First-principles data

When CaZnC2O6 (space group R-3) is calculated with PET-OMAD-S (machine-learned potential), the mixing energy relative to CaCO3 and ZnCO3 in the R-3c structure is 0.343 meV atom⁻¹.